DFT results

- Mo interstitial in carbon-doped oxide (SiCOH) with CH3:Si = 2:3, charge 0, mean over cells: HSE06 on r2SCAN geometries (remark: not checked against measurements; the glass is a bond-switching model; a saddle is unconfirmed; an electronic state is unsure) barrier to migrate 10 Å from its lowest site 2.21 eV
- 4H-carborundum, point defect Sn_C, 4H polytype, hexagonal (h) C site, neutral, 1e20 defects/cm³: r2SCAN + T-matrix and Boltzmann transport (remark: this method missed its lab check) mean phonon-defect scattering rate from the mass change alone (2 THz) 1.3 ns⁻¹, mean phonon-defect scattering rate from the mass change alone (3 THz) 11 ns⁻¹, mean phonon-defect scattering rate from the mass change alone (4 THz) 78 ns⁻¹, mean phonon-defect scattering rate from the mass change alone (6 THz) 310 ns⁻¹, mean phonon-defect scattering rate from the mass change alone (8 THz) 79 ns⁻¹, mean phonon-defect scattering rate from the mass change alone (12 THz) 76 ns⁻¹
- the reaction cyclo[CH(O)CHCH2CHCHCH]* → cyclo[CCH(O)CHCHCHCH2]* + H* on Rh(211): r2SCAN+rVV10//rev-vdW-DF2 (remark: not checked against measurements; the slab's lower magnetic state isn't used) reaction energy (each species adsorbed separately) -0.55 eV
- wolfram (W) [Pm-3n], Co hopping between interstitial positions: r2SCAN (remark: not checked against measurements) solution energy at the highest saddle (against bulk Co) 5.54 eV
- H2F3⁻-induced splitting of Si(OH)3-OSiH3 (SiO2 model cluster) at its Si–O bond under aqueous conditions, 3 further explicit waters, etchant at 1 mol/L, associative path: r2SCAN-D4/SMD//B3LYP-D4 (remark: this method missed its lab check; in ωB97M-V/SMD it lies below a neighboring minimum, so is no barrier from that side) Gibbs energy of the fourth transition state relative to the separated reactants (Si-O breaks, 25 °C) 28.4 kJ/mol
- titanium diboride (TiB2) [P6/mmm], H hopping between interstitial positions, at the highest saddle for diffusion in three dimensions, H next to 2 B: r2SCAN shortest H-B distance 1.25 Å, distance of H from the nearest ideal B site 1.10 Å, length of H's hop 1.36 Å
- asymmetric Σ3 (774)//(558) tilt boundary about [1-10] in BCC Mo: RPBE (remark: the same calculation in r2SCAN missed its lab check) grain boundary energy 1.773 J/m²
- slab model of the tetragonal ZrO2 (110) surface (P42/nmc, free-standing, 6 cation layers), indexed on a 3.6 × 3.6 × 5.2 Å cell, with 1 × (O added as a peroxide) on each face per 26 Å² cell: HSE06 on r2SCAN+rVV10 geometries (remark: this method missed its lab check; it may have no barrier to the lower form; only metastable; the k-mesh can miss a band edge) ionisation energy (from the bulk band edge, mean of both faces) 8.85 eV
- amorphous indium zinc oxide with an atomic In:Zn ratio of 1:3, Zn atom (bonded to 4 O; 2.46 Å from the defect) at interstitial H (charge -1; as H on metal; nearest metals Zn at 1.6 Å, Zn at 1.8 Å, Zn at 1.8 Å, Zn at 2.5 Å and Zn at 3.3 Å): LAK on r2SCAN geometries (remark: such values missed their lab check; a learned potential made the glass; usually not the lowest form at this charge) quadrupole coupling C_Q of ⁶⁷Zn -12.3 MHz
- bare monoclinic HfO2(-111), Cl atom (bonded to B) of intact adsorbed BCl3, coverage 0.76 per nm²: HSE06 ΔSCF on r2SCAN+rVV10 geometries (remark: its lab check passed, but had no case like this) core-level Cl 2p3/2 binding energy (from the vacuum level of the adsorbate-free surface, calibrated to one measured line) 204.30 eV
- polar orthorhombic (Pca21) ZrO2 with Se on 6.25% of the anion sites, stress-free, Zr32O60Se4 cell, single domain, axis 1 the long one and 3 along the polarization as counted from fluorite: r2SCAN+rVV10 (remark: not checked against measurements) elastic constant C44 53 GPa, elastic constant C55 76 GPa, elastic constant C66 101 GPa
- gadolinium- and silicon-doped Pca2_1 HfO2 with the two dopants on 6.25% and 3.12% of the cation sites respectively and 1.56% of the O sites vacant for charge compensation, stress-free, one quasi-random Hf29Gd2SiO63 cell, single domain, axis 1 the long one and 3 along the polarization as counted from fluorite: r2SCAN (remark: not checked against measurements) elastic constant C11 336 GPa, elastic constant C22 377 GPa, elastic constant C33 387 GPa, elastic constant C23 127 GPa, elastic constant C13 111 GPa, elastic constant C12 129 GPa
- dissociative electron ionisation of an isolated ZrF4(OH2) molecule into ZrF4⁺, neutral H2O and 2 outgoing electrons: PBE0-D3(BJ)//ωB97X-D3(BJ) (remark: not checked against measurements) thermochemical threshold energy at 0 K 14.29 eV
- [Al(C5H9NO2)(OH)(H2O)4]2+ in water, octahedral, singlet, ligand bound by 1 carboxyl O, protonated at amine N; ligand, in any protonation state: L-prolinate: ωB97M-V/SMD//B3LYP-D4 with 12 explicit outer waters total intrinsic atomic orbital charge on the outer waters 0.54 e
- single adatom of Al on a one-layer-thick MoS2 sheet: transition-state theory on PBEsol with r2SCAN+rVV10's prefactor (remark: the same calculation in r2SCAN+rVV10 missed its lab check on barriers; the program warned about an electronic state) rate per path of hopping in the easiest direction (25 °C) 4.5e+08 s⁻¹, rate per path of hopping in the easiest direction (100 °C) 3e+09 s⁻¹, rate per path of hopping in the easiest direction (250 °C) 2.6e+10 s⁻¹, rate per path of hopping in the easiest direction (400 °C) 8.5e+10 s⁻¹
- the aqueous cleavage of the Si-N bond of Si(NH2)2F-NHSiH3 (a cluster model of silicon nitride) by H3PO4, no further explicit waters, etchant at 1 mol/L, an alternative to the lowest path found, associative path: PBE0-D3(BJ)/SMD//B3LYP-D4 (remark: this method missed its lab check; ωB97M-V's Si-N barriers are far below those from measured etch rates) Gibbs energy barrier at 25 °C (largest rise from the reactants or any minimum reached first) 49.3 kJ/mol